Simulation summary

Q: What does DFT (r2SCAN) give for intermetallic BaNi2Zn in R-3m?
A: The d_NN(Ni–Zn) is 2.44 Å and the d_NN(Ba–Ni) is 2.92 Å.